Calculated properties

formula & space group & case & theory & cell volume per atom [Å3/atom] \\
\hline
Li₂ThBr₆ & P3̄1m & - & optB88-vdW & 29.5 \\
CsSiTe$_{3}$ & P-1 & - & DFT (r2SCAN) & 40.9 \\
intermetallic NiAuSn & I4/mmm & - & DFT (LDA) & 16.6 \\
intermetallic ScZrIr$_{2}$ & P4/mmm & - & DFT (r2SCAN) & 17.2 \\
elpasolite Cl$_{6}$Cs$_{2}$KSc & Fm-3m & - & WC & 31.5 \\
Cs2CaH2F2 & I4/mmm & at 4 GPa & hybrid DFT (HSE06) & 20.2 \\
RuIn3 & P42/mnm & - & DFT (PBEsol) & 22.0 \\
intermetallic Fe$_{2}$Pd$_{5}$Pt & I4/mmm & - & EAM (force field) & 13.9 \\